Formula & Symmetry & Case & Method & Result \\
\hline
Mo$_{2}$Nb & Fd-3m & - & optB88-vdW & density of states within about 0.2 eV of the Fermi level 1.286 states/eV per atom \\
MgOSc$_{2}$ & R-3m & - & vdW-DF3-opt1 & density of states within about 0.2 eV of the Fermi level 0.614 states/eV per atom; mean Fermi velocity 2.586 10⁵ m/s \\
Al$_{2}$Cu$_{4}$Y & I4/mmm & - & GGA-PBEsol & density of states within about 0.2 eV of the Fermi level 0.382 states/eV per atom; shear modulus (Hill average) 57.39 GPa; Young's modulus (Hill average) 148.6 GPa; elastic constant C11 221.4 GPa; elastic constant C12 91.73 GPa; elastic constant C13 55.17 GPa \\
TiZrB2 & Amm2 & - & r2SCAN meta-GGA & density of states within about 0.2 eV of the Fermi level 0.631 states/eV per atom; mean Fermi velocity 3.441 10⁵ m/s; Drude plasma energy (mean over directions) 4.532 eV; resistivity times mean free path, ρλ (mean over directions) 10.24 10⁻¹⁶ Ω m² \\
TmBi2O4Br & P4/mmm & +0.75% biaxial strain in the (001) plane & r2SCAN meta-GGA & density of states within about 0.2 eV of the Fermi level 0.653 states/eV per atom; spin polarisation near the Fermi level -100 %; largest spin moment on one atom 1.919 μB; energy relative to the unstrained cell 1.488 meV/atom; mean in-plane stress, positive in tension 1.781 GPa \\
CGeTi$_{2}$ MAX phase & P6$_{3}$/mmc & (10-10) biaxial strain, ε = +1.5% & r2SCAN meta-GGA & density of states within about 0.2 eV of the Fermi level 0.405 states/eV per atom; energy relative to the unstrained cell 6.488 meV/atom; mean in-plane stress, positive in tension 5.042 GPa \\
IrKS$_{2}$ & R-3m & - & SCAN & density of states within about 0.2 eV of the Fermi level 0.196 states/eV per atom; mean Fermi velocity 2.151 10⁵ m/s \\
BaPdO3 & Pm-3m & - & LDA (VWN) & density of states within about 0.2 eV of the Fermi level 1.151 states/eV per atom \\
CCo$_{2}$RuSc & P4/mmm & (001) biaxial strain, ε = -1% & PBEsol+SOC & density of states within about 0.2 eV of the Fermi level 0.436 states/eV per atom; largest spin moment on one atom 0.514 μB; largest orbital moment on one atom, in size 0.009 μB \\
Al$_{4}$RhRu$_{3}$ & Pmmm & - & r²SCAN+rVV10 & density of states within about 0.2 eV of the Fermi level 0.631 states/eV per atom \\
AlO$_{4}$W & Cmmm & (010) biaxial strain, ε = +1.2% & DFT-LDA & density of states within about 0.2 eV of the Fermi level 0.228 states/eV per atom \\
Ga$_{3}$Si$_{2}$Sr$_{3}$Zn & P-62m & - & revTPSS & density of states within about 0.2 eV of the Fermi level 0.370 states/eV per atom \\
γ-CuTi & P4/nmm & under +1.5% shear between [100] and [001] & r2SCAN meta-GGA & density of states within about 0.2 eV of the Fermi level 0.579 states/eV per atom; mean Fermi velocity 3.899 10⁵ m/s; energy relative to the unstrained cell 0.892 meV/atom; shear stress 1.343 GPa \\
BaGeSi & P-6m2 & - & HSE06 hybrid DFT & density of states within about 0.2 eV of the Fermi level 0.527 states/eV per atom \\
Ca2HfTaN4 & P2/m & - & HSE06 hybrid DFT & density of states within about 0.2 eV of the Fermi level 0.163 states/eV per atom \\
BHf$_{3}$N$_{2}$ & Immm & - & HSE03 & density of states within about 0.2 eV of the Fermi level 0.191 states/eV per atom \\
ordered Sn$_{0.25}$Si$_{0.25}$Ge$_{0.5}$ & Fmm2 & (010) biaxial strain, ε = +4.5% & r²SCAN+SOC & density of states within about 0.2 eV of the Fermi level 0.076 states/eV per atom \\
fluorite-type cobalt disilicide & - & - & AM05 & density of states within about 0.2 eV of the Fermi level 0.343 states/eV per atom; mean Fermi velocity 7.506 10⁵ m/s \\
HfSb$_{2}$ (hafnium diantimonide) & I4/mmm & - & optB88-vdW & density of states within about 0.2 eV of the Fermi level 0.433 states/eV per atom; mean Fermi velocity 8.120 10⁵ m/s; Drude plasma energy (mean over directions) 6.455 eV; Drude plasma energy (in the basal plane) 6.332 eV; Drude plasma energy (along c) 6.693 eV; resistivity times mean free path, ρλ (mean over directions) 11.65 10⁻¹⁶ Ω m² \\
Ag$_{3}$Mg$_{2}$Sc$_{2}$Zn & P-4m2 & - & r2SCAN meta-GGA & density of states within about 0.2 eV of the Fermi level 0.589 states/eV per atom \\
TeZr$_{5}$ & Cmmm & at p = 8 GPa & HISS & density of states within about 0.2 eV of the Fermi level 0.904 states/eV per atom \\
SrLaIr & Cmcm & - & DFT-LDA & density of states within about 0.2 eV of the Fermi level 0.658 states/eV per atom \\
Ba2AuIn3 & Cm & +3% biaxial strain in the (001) plane, other dimensions held & HSE06 hybrid DFT & density of states within about 0.2 eV of the Fermi level 0.535 states/eV per atom; energy relative to the unstrained cell 14.58 meV/atom; mean in-plane stress, positive in tension 2.308 GPa \\
ordered TaSi$_{0.75}$Ge$_{0.25}$ & C2/m & - & DFT-LDA & density of states within about 0.2 eV of the Fermi level 0.397 states/eV per atom \\